Formula, Space group, Theory, Remark, Result
P63/mmc Ti(0001) on Fd-3m Mg2GeO4(111), -, r²SCAN+rVV10 with HSE06 band edges, this method failed a lab check: a barrier's change between two metals on one substrate, electron barrier 1.30 eV; hole barrier 3.95 eV
tetragonal In(101) grown on hexagonal InGaO3(0001), -, r²SCAN+rVV10, this method failed a lab check: work of separation, work of separation 0.642 J/m²
Pm-3m YMg(100) on Fm-3m Ca(100), -, r²SCAN+rVV10, -, work of separation 1.59 J/m²; shortest distance across 3.39 Å; contact potential 0.761 eV
tetragonal Ba2OTe(001) grown on SiO2(001) [P4_12_12], -, r²SCAN+rVV10, -, shortest distance across 2.51 Å; interface dipole -2.86 eV
perovskite SrTaO2N, I4/mcm, DFT (r2SCAN), -, volume 13 Å³ per atom
cubic HoRh(100) grown on cubic SrTe(100), -, r²SCAN+rVV10, this method failed a lab check: work of separation, work of separation 1.68 J/m²
Hf6CoGe2 (hafnium cobalt germanide), P-62m, DFT (r2SCAN), -, shear modulus 70 GPa; Young's modulus 180 GPa
HfSi3/a-ZrO2 interface, -, DFT (r2SCAN), a learned potential made the glass; this method failed a lab check: effective work function on HfO₂, effective work function 3.92 eV
LiNaSi4N6, P3_1, DFT (r2SCAN), -, shear modulus 128 GPa; Young's modulus 313 GPa
hexagonal CuAlO2(10-10)/cubic InP(100) interface, -, r²SCAN+rVV10 with HSE06 band edges, -, valence offset (film less substrate) -0.770 eV; conduction offset (film less substrate) 1.35 eV
SiO2(101) [I-42d]/orthorhombic Si2N2O(010) interface, -, r²SCAN+rVV10 with HSE06 band edges, -, valence offset (film less substrate) -1.54 eV; conduction offset (film less substrate) -0.359 eV
InxGa1−xAs (x = 0.4375)–In0.5Al0.1875Ga0.3125P heterointerface on GaAs(001), -, HSE06 + spin-orbit coupling, -, electron barrier from the first layer into the second 0.649 eV; hole barrier from the first layer into the second 0.727 eV; computed first layer's gap 0.784 eV; computed second layer's gap 2.16 eV
"trigonal La2O3(0001)/trigonal Ac2O3(0001) interface, fit 2", -, r²SCAN+rVV10 with HSE06 band edges, -, valence offset (film less substrate) -0.157 eV; conduction offset (film less substrate) 0.236 eV
Cd2SeTe(001) covered by Gd, -, DFT (r2SCAN), -, interface energy -3.03 J/m²
"P42/mnm MoO2(100) on Pmc21 AlGaN2(100) [wurtzite (11-20)], fit 2", -, r²SCAN+rVV10, this method failed a lab check: work of separation, work of separation 2.05 J/m²
"F-43m GaSb(111)A on Fm-3m Mg2Sn(111), fit 2", -, r²SCAN+rVV10 with HSE06 band edges, -, valence offset (film less substrate) -0.148 eV; conduction offset (film less substrate) 0.425 eV
In2O3(0001) (corundum type)–Ir(001) interface, -, r²SCAN+rVV10, -, spacing 1.96 Å
cubic GaAs(110) grown on orthorhombic Au2O3(110), -, r²SCAN+rVV10, -, shortest distance across 1.82 Å
hexagonal MoS2(0001)/orthorhombic AlGaN2(100) [wurtzite (11-20)] interface, -, r²SCAN+rVV10 with HSE06 band edges, -, valence offset (film less substrate) 1.19 eV; conduction offset (film less substrate) -1.75 eV
cubic NaCl(110) grown on monoclinic Cu2GeSe3(010), -, r²SCAN+rVV10, -, work of separation 0.512 J/m²; shortest distance across 2.52 Å; interface dipole -1.23 eV
CsBeP (cesium beryllium phosphide), P6_3/mmc, DFT (r2SCAN), -, shear modulus 34 GPa; Young's modulus 81 GPa
Hg4InGa7O16 (mercury indium gallium oxide), Pmc2_1, hybrid DFT (HSE06), -, "least vertical distance from the electrons' band to the next, near its edge, in HSE06, up to 5 eV 0.88 eV"
"cubic C(110)/tetragonal Ba3SiO5(001) interface, fit 2", -, r²SCAN+rVV10 with HSE06 band edges, -, valence offset (film less substrate) 0.284 eV; conduction offset (film less substrate) 0.650 eV
Hf2SiB, I41md, DFT (r2SCAN), -, strain at the best match to diamond(001) that keeps its symmetry 0.7 %; smallest cell that fits diamond(001) within 2% 13 Å²; strain at the best simple match to diamond(001) that keeps its symmetry 0.7 %; strain at the best simple match to diamond(001) 0.7 %